## H interstitial solute at the Sigma 3 (112) symmetric tilt grain boundary with [1-10] tilt axis in CsCl-type RuAl, lowest-energy interstitial site, one solute atom per 0.87 nm²
DFT (r2SCAN) results
remark: not checked against measurements; the host has moments that may be an artifact
segregation energy from an interstitial site in bulk RuAl (negative if bound): -0.28 eV